According to HISS, (V_O + S) near the interface of β-Ga₂O₃(2̄01) with overlying amorphous Al₂O₃ (distance from interface 1 into the amorphous Al₂O₃: 1.1 Å) (remark: one site in one model; shallow levels aren't counted; the passivant doesn't stay bonded at the defect; includes a wider rearrangement of the stack; a more oxidized form may be more stable; its depth differs with its charge) has a most stable charge state q with Fermi level at the valence-band maximum of β-Ga₂O₃ of 6 e and a stable charge state q for EF at conduction-band minimum of β-Ga₂O₃ of 0.00 e.